Computed values

Within RPBE, Zr10ReSb5(110) surface [I422] is found to have a RPBE E_ads(N2, molecular) of -3.17 eV. The (101) surface of Cu3AsSe2S2 [C2] was studied in the study of adsorption in BEEF-vdW (on RPBE's structures), where its standard deviation σ_BEEF of the binding energy of adsorbed OH equals 0.12 eV, its standard deviation σ_BEEF of the binding energy of adsorbed OOH equals 0.25 eV and its Bayesian error estimate σ for the difference in OH and OOH adsorption energies (BEEF-vdW) equals 0.19 eV. Within r2SCAN, Sc2InS4(311) surface [Fd-3m] is found to have a surface energy σ of 0.5 J/m2. VMnFe4Si2 [P4/mmm] was studied in r2SCAN, where its V/N equals 11 Å^3/atom.